[HSE] Cd2AsCl (P3m1), at 6 GPa: calculated band gap = 0.00 eV
[GGA-PBE] AlGaIn₄S₆, sheet, lattice fixed to that of AlIn₄GaSe₆: calculated band gap = 1.06 eV
[optB86b-vdW] S₃SeSn₂ (P-3m1, #164): calculated band gap = 0.00 eV
[r²SCAN] BiFe (Cmcm, #63) (remark: not the ground state): calculated band gap = 0.00 eV
[GGA-PBEsol] Al₂InP₃ (I-4m2, #119), lattice fixed to that of InAl₂As₃: calculated band gap = 1.32 eV
[HSE] Ge₂Te₅Y₂ (P-3m1, #164): calculated band gap = 1.23 eV
[GGA-PBEsol] HfTi3Si8 (Amm2), +2.25% shear strain between [100] and [010]: calculated band gap = 0.00 eV
[PBE0@PBE] wurtzite ZnSe (P63mc): calculated band gap = 3.29 eV [expt.: band gap 2.8 eV (wurtzite, 300 K, direct)]
[HSE06@PBE] B₆N₅P (R32, #155), 2 GPa: calculated band gap = 2.53 eV
[AM05] MgSiP2 (P3m1), on the lattice of MgSiAs2: calculated band gap = 0.00 eV [expt.: unstrained MgSiP2 (chalcopyrite, I-42d): band gap 2.03 eV (298 K, pseudodirect, E perpendicular to c, photoconductivity)]
[rSCAN] Ge₃Sn₅ (Cm, #8), under uniaxial strain of +3% in the [010] direction, other dimensions fixed: calculated band gap = 0.00 eV
[PW91] CdSb (P63/mmc): calculated band gap = 0.00 eV [expt.: CdSb (Pbca): band gap 0.45 eV (298 K)]